DFT results

## Ir (space group Fm-3m), Mn-N pair (Mn on Ir's site and interstitial N), 108-site supercell
RPBE on rescaled r2SCAN geometries results
remark: not checked against measurements; the functionals find different magnetic states; only an order of magnitude, with no vibrational entropy
log₁₀ K_pair at 100 °C (dilute-limit equilibrium ratio of pair concentration to the product of isolated-solute concentrations, all per host atom): 8.8
log₁₀ K_pair at 400 °C (dilute-limit equilibrium ratio of pair concentration to the product of isolated-solute concentrations, all per host atom): 5.2

## [Co(C2H4NO2)3]⁻(aq), octahedral, quartet, ligand bound by 3 amine N and 3 carboxyl O; ligand, in any protonation state: glycinate
ωB97M-V/SMD//B3LYP-D4 with no outer waters results
HOMO energy level (E_HOMO): -8.643 eV
energy of the lowest unoccupied molecular orbital (which may be diffuse): 0.899 eV
continuum solvation energy: -365.4 kJ/mol
total dipole moment (COM origin): 12.89 D